DFT results

We ran DFT (PBEsol) on AlNbO4 (F-43m) and found that its bulk modulus is 96 GPa. When ZnSe (P3m1) (+1% equibiaxial strain in (0001)) is calculated with r2SCAN meta-GGA, the calculated minimum vertical band gap is 1.822 eV. Measurements on unstrained ZnSe (zincblende, F-43m) find a band gap of 2.71 eV (300 K). We ran DFT-LDA on CsSnGaF6 (P1) (-2.4% uniaxial strain parallel to [001]) and found that its calculated minimum vertical band gap is 4.647 eV. We ran DFT (PBEsol) on KNa2CdH5 (Immm) and found that its isotropic aggregate V_S is 2.465 km/s and its θ_D from the mean sound velocity is 335.4 K. We ran GFN1-xTB (tight binding) on Nb3MoS5Se3 (P3m1) (remark: doubtful: it relaxed to a cell whose proportions differ from the given one's by over 8%; without LO-TO splitting) and found that its highest optical phonon frequency at Γ is 391 1/cm. When LaAg4In (Cmmm) is calculated with HSE06 hybrid DFT, the formation energy from the elements is -0.28 eV/atom. When BaGeN2 (P4/nmm) is calculated with HISS, the atomic volume is 15.1 Å^3/atom. We ran r2SCAN meta-GGA on In2B5N6P (R3m) and found that its atomic volume is 9.3 Å^3/atom. When Mg2Sc2MoWO8 (C2/m) (+1.5% uniaxial strain parallel to [010]) is calculated with PET-OMat-S (machine-learned potential) (remark: not the ground state; doubtful: it relaxed to a cell whose proportions differ from the given one's by over 8%), the lowest ω_opt(Γ) (< 0 if imaginary) is 120.7 1/cm. When Li2ZnBr4 (P-42m) is calculated with r2SCAN meta-GGA, the formation energy from the elements is -1.54 eV/atom. We ran HSE06 hybrid DFT on CeSnO4 (P4/nmm) (2/2 superlattice) and found that its formation energy from the elements is -2.45 eV/atom. When LaPtGaN (P4/nmm) is calculated with optB88-vdW, the atomic volume is 18.1 Å^3/atom. When CdRhNiHg (F-43m) is calculated with DFT (PBEsol) (remark: without LO-TO splitting), the highest optical phonon frequency at Γ is 194 1/cm. We ran r2SCAN+SOC on In3Ga2N4As (R3m) (+0.75% uniaxial strain parallel to [0001]) and found that its atomic volume is 16.1 Å^3/atom. When Sr2OIBr (Ima2) (+1.5% equibiaxial strain in (100)) is calculated with r2SCAN+SOC, the calculated band gap E_g is 3.88 eV. We ran MACE-MPA-0 (machine-learned potential) on CdSn2ZnO4 (Pm) and found that its atomic volume is 16.0 Å^3/atom.